Calculated properties

compound & symmetry & system & method & result & measured \\
\hline
cubic Y8P6N & Fm-3m, #225 & - & r2SCAN & shear modulus of elasticity 60 GPa; elastic modulus (E) 147 GPa & - \\
triclinic Zn11SiSb9As & P1, #1 & - & r2SCAN & magnetization M 0.00 Bohr magnetons per atom & - \\
orthorhombic Cu4Hg2Sn intermetallic & Cmcm, #63 & - & a learned potential, at 300 K with vibrations, on a structure that the potential relaxed and DFT didn't & MLIP atomic volume at 300 K with phonon contributions 17.06 Å^3/atom & - \\
monoclinic Co4Al13 & C2/m & - & r2SCAN & formation enthalpy -0.34 eV atom⁻¹ & - \\
Ti2Nb3MoC6 & C2/m & - & r2SCAN & compression modulus 302 GPa & - \\
rhombohedral Ti2CoRu2IrAl2 & R3m, #160 & - & r²SCAN with the gap of HSE06, with independent particles & imaginary refractive index k of the film at 365 nm 2.86; refractive index n of the film at 365 nm 4.68 & - \\
orthorhombic Pd4O2BrCl3 & Imm2, #44 & - & r2SCAN & volume per atom 20.3 Å^3/atom & - \\
TaNb5Sn2 & P42/mcm & - & r2SCAN & computed E_gap 0.00 eV & - \\
tetragonal strontium silver silicide SrAg2Si2 & I4/mmm, #139 & (112) surface & r2SCAN & surface formation energy 0.89 J m-2 & - \\
rhombohedral YScMg2 intermetallic & R-3m, #166 & - & r2SCAN & density 2.86 g/cc; E_compound − E_competing phases 143 meV atom⁻¹; crystal binding energy relative to isolated atoms 2.83 eV atom⁻¹; DOS at the Fermi level 0.94 per eV per atom & - \\
tetragonal aluminum selenide Al5Se8 & P-4, #81 & gap: HSE06 & r²SCAN+rVV10, with independent particles & layer thickness d (OD = 3, λ = 193 nm) 51 nm; refractive index n of the film at 193 nm 2.32; imaginary refractive index k of the film at 193 nm 2.02 & - \\
hexagonal potassium fluoride & P63/mmc, #194 & temperature: 300 & Boltzmann equation in PET-MAD, on a structure that the potential relaxed and DFT didn't & orientationally averaged κph at T = 300 K from the BTE with MLIP force constants 5.02 W/mK; lattice contribution to the thermal conductivity at 300 K, maximum over all directions (Boltzmann transport, machine-learnt potential) 5.05 W/mK; phonon thermal conductivity κph in the direction where it is lowest, from the Boltzmann equation with an ML potential at 300 K 5.00 W/mK; ratio of κL along the most conductive direction to that along the least conductive at 300 K (Boltzmann transport, ML interatomic potential) 1.01; MLIP-BTE average κ_lat at 300 K with no isotope scattering 5.05 W/mK; phonon ⟨Γ/ω⟩ at 300 K (MLIP, BTE) 3.61 % & KF (Fm-3m): thermal conductivity = 7.1 W/(m K) (293 K) \\